r²SCAN+D3(BJ) gives orthorhombic lanthanum scandium oxide(100) [Pnma] (8.6 Å thin film) an ionisation energy of 5.92 eV.
PBEsol gives the (100) surface of Ga [Cmce] (9.1 Å film) (remark: doubtful) a density of electronic states g(E) within roughly 0.2 eV on either side of the Fermi level of 0.396 states/eV per atom.
PBE+D3(BJ) predicts that a sheet of SnSSe [Pmn21] (1 layer) has a mean nearest-neighbour (NN) spacing of 2.627 Å, a distance between the outermost atomic planes of 3.244 Å, a unit-cell edge length a of 3.742 Å and a b lattice parameter of 6.465 Å.
PBEsol predicts that the (100) surface of Si3Ge2Sn [Imm2] (4.0 Å film, hydrogen-capped) has a slab thickness between the outermost non-H nuclei of 2.133 Å and a minimum pair distance r_min (H atoms omitted) of 2.373 Å.
PBEsol gives a (0001)-cut slab of metallic silver (Ag) (~7 Å thick, outermost Ag replaced by Au) a density of electronic states g(E) within roughly 0.2 eV on either side of the Fermi level of 0.308 states/eV per atom.
PBE gives CuPt-ordered In0.5Ga0.5Sb(11-20) (8.9 Å thin film) (remark: doubtful: it includes the strain energy of another functional's geometry) an E_surf of 0.34 J m⁻².
PBE0@PBE predicts that a free-standing 2D crystal of In3Ga3Se4Te2 has a theoretical energy band gap of 2.85 eV.
PET-OMat-S (machine-learned potential) predicts that a neutral Sb vacancy in In2AlSbAs2 [P3m1] (24-atom cell, from the pure elements) has a ΔEf of 1.38 eV.
r2SCAN predicts that Se substituting for P in In4PAs2Sb [P3m1] (1 in 4) has a unit-cell edge length a of 4.400 Å, a lattice constant c of 14.29 Å, an average nearest-neighbor distance at the 4-coordinate dopant site of 2.798 Å and a change in average atomic volume of 1.750 %.
PBE predicts that N at the O position (next to 3 Ga) in GaAlO3 [Cm] (with 8.33% nitrogen) has a unit-cell edge length a of 12.27 Å, a b lattice parameter of 3.021 Å, a lattice constant c of 5.788 Å, an average nearest-neighbor distance at the 3-coordinate dopant site of 1.924 Å and a change in average atomic volume of 1.226 %.
r2SCAN gives CoPtSi2(010) [Pmc2_1] (17.7 Å thin film) an E_surf of 2.23 J m⁻².
PBE gives Ge4STe3 [Cm] an isotropic shear modulus μ (Hill approximation) of 20.96 GPa, a Young's modulus (Voigt–Reuss–Hill average) of 51.39 GPa and a ν_VRH of 0.226.
PBE predicts that SrPbZrTiO6(100) [I-4] (11.4 Å thin film) has a mean nearest-neighbour (NN) spacing of 2.062 Å, a film thickness measured between the outermost atomic centers of 10.60 Å and a shortest nearest-neighbor distance of 1.774 Å.
PBE gives W substituting for Nb in Ta3NbC4 [Pm-3m] (1 in 4) a density of electronic states g(E) within roughly 0.4 eV on either side of the Fermi level of 0.331 states/eV per atom.
PBE predicts that Hf3WO8 [P1] has a ρ of 10.18 g/cm^3, a mean nearest-neighbour (NN) spacing of 2.070 Å, a unit-cell edge length a of 5.111 Å, a b lattice parameter of 5.164 Å, a lattice constant c of 5.330 Å and an avg. distance from Hf to its 7 NNs of 2.157 Å.
PBE predicts that a neutral interstitial C atom in Al2Cu [C2/m] (36-site supercell) has a largest displacement magnitude among host-lattice atoms of 0.202 Å.
LDA gives InGa3Al2N6 [Cm] a theoretical largest gap near EF of 1.619 eV and a theoretical energy gap between occupied and unoccupied states of 1.619 eV.
PBE predicts that NbTiCN [I-4m2] has a theoretical energy band gap of 0.00 eV.
PBEsol predicts that CaCuP [P63/mmc] has a density of electronic states g(E) within roughly 0.2 eV on either side of the Fermi level of 0.161 states/eV per atom.
PBEsol predicts that ordered Hf0.5Zr0.25Ti0.25N [C2/m] has a bulk modulus B of 273 GPa.
PBEsol gives the (101) surface of Hf2Ga [I4/mcm] (10.4 Å film) a density of electronic states g(E) within roughly 0.2 eV on either side of the Fermi level of 0.954 states/eV per atom.
Stillinger-Weber (force field) gives the (11-20) surface of HgZn4S5 [R3m] (7.7 Å film) an E_surf of 1.04 J m⁻².
PET-MAD-S 1.6+D3(BJ) (machine-learned potential) gives the (110) surface of SrCaSbI [P4/mmm] (13.2 Å film) an E_surf of 0.38 J m⁻².
PBEsol gives ordered In0.5Ga0.5P(110) [Pmn2_1] (3.6 Å thin film) an ionisation energy of 4.75 eV.
MACE-MPA-0 (machine-learned potential) gives HfPtSi2 [Pmc21] (remark: doubtful: it relaxed to a cell whose proportions differ from the given one's by over 8%) an average volume per atom of 16.5 A^3/atom.
r2SCAN gives a neutral Te vacancy (site 1 of 3) in Cd2Zn4S3Te3 [Cm] (36-site supercell) a theoretical largest gap near EF of 1.507 eV and a theoretical energy gap between occupied and unoccupied states of 1.507 eV.
PBE gives Pb at the Ge position in a sheet of germanium(II) sulfide (GeS) (1/16 substitution) a unit-cell edge length a of 3.708 Å, a b lattice parameter of 4.426 Å, a distance between the outermost atomic planes of 2.900 Å, an average nearest-neighbor distance at the 3-coordinate dopant site of 2.755 Å and a per-atom area change ΔA/A0 of 0.474 %.
PBE gives In6WO12 [R-3] a theoretical energy band gap of 1.78 eV.
SevenNet-0 (machine-learned potential) predicts that MgSnGeO5 [Amm2] has an average volume per atom of 12.3 A^3/atom.
LAK gives a neutral interstitial N atom in β-molybdenum diboride (Mo-rich case, periodic cell with 24 atoms) (remark: doubtful: it includes the strain energy of another functional's geometry) a ΔEf of 3.63 eV.
HSE06 gives a free-standing 2D crystal of ordered AlTe0.5Se0.5 [R3m] (1-layer slab) a theoretical energy band gap of 2.24 eV.
HSE06 predicts that Te at the Se position in a sheet of germanium(II) selenide (GeSe) (1/18 substitution) has an electron affinity of 3.23 eV.